First-principles data

PBE0-D3(BJ) gives the gas-phase reaction Hf(OMe)3(OiPr) → Hf(OMe)2(OiPr) + OMe a Hf-O distance to the leaving ligand in the reactant of 1.916 Å, a total Wiberg-Mayer bond order to the leaving ligand of 0.96, a relaxed force constant of the bond that breaks of 406 N/m, a Bader charge on the leaving ligand in the reactant of -0.67 e and an electronic dissociation energy to unrelaxed fragments of 504 kJ/mol.
PBEsol at r2SCAN's lattice gives the magnesium-carbon pair (Mg(Si)–C(Si)) in quartz (SiO2) (P3_221) (C1 geometry, q = -2) a bond length C-O (the shortest at the defect) of 1.279 Å.